* zinc-blende BeSe (F-43m): r2SCAN+rVV10 energy separation to the next conduction band at the CBM 1.59 eV, minimum energy spacing between the highest and second-highest valence bands near the band edge 0.00 eV, effective hole mass mh* along the direction of smallest mass 0.55 mₑ, largest principal effective mass of holes 0.55 mₑ, magnitude of the exchange splitting of the valence band edge 0.00 eV, splitting between the top two valence bands at the VBM 0.00 eV
* AlTi3C2 MAX phase: r2SCAN+rVV10 cell volume per atom 13 A^3/atom
* γ-FeLiO2: r2SCAN+U min ω_opt(Γ) 146 cm^-1
* FeSb2O6 (P42/mnm): Meep, on r2SCAN extinction ratio of the wire-grid polarizer at 248 nm 12.3 dB, wire grid polariser transmission at 248 nm 62 %
* Na2SnF6 (P42/mnm): r2SCAN0 (remark: without LO-TO splitting) maximum zone-center phonon frequency (no LO-TO splitting) 624 cm^-1
* tetragonal Sn3Pb (P-4m2): r2SCAN+rVV10, for the best-conducting or the mean polarisation (remark: above a zero of ε1 at 0.27 eV that is too damped to count) energy of the first plasmon for the polarisation of highest conductivity or averaged over polarisations 12.62 eV
* triclinic CuY2Ge4O12 (P-1): r2SCAN meta-GGA mean free path above which phonons carry half of the heat at 300 K (Boltzmann transport, r²SCAN) 23.9 nm, four-phonon (4ph) share of scattering among the phonons responsible for heat transport at 300 K from the Peierls–Boltzmann equation in r2SCAN 15.0 %
* cubic Be3ZnTe4 (P-43m), temperature: 300, mass of: Zn, mass: 112.4: Boltzmann equation in r2SCAN, with Zn's mass set to 112.4 off-diagonal share of the phonon thermal conductivity at 300 K from r2SCAN Boltzmann transport with one atomic species assigned a different mass 0.91 %, four-phonon contribution to the total scattering rate of heat-carrying phonons at 300 K with one element's mass modified (BTE, r2SCAN) 7.2 %, phonon mean free path at 50% cumulative lattice thermal conductivity at 300 K (BTE, r2SCAN, one element's mass changed) 136.8 nm, κph,a (300 K, r2SCAN BTE, modified mass for one atomic species) 17.95 W m-1 K-1, b-axis lattice thermal conductivity at 300 K (BTE, r2SCAN) with the atomic mass of one element changed 17.95 W m-1 K-1, c-axis lattice thermal conductivity at 300 K from the Boltzmann transport equation in r2SCAN with the atomic mass of one element altered 17.95 W m-1 K-1